DFT results

Al₈Cr₇Se₂₀ (space group C2/m) by r2SCAN+rVV10 (remark: the magnetic order is undecided) -> net magnetic moment μ 0.7 Bohr magnetons per atom
La5ON4 (space group I4/m) by PBEsol -> net magnetic moment μ 0.0 Bohr magnetons per atom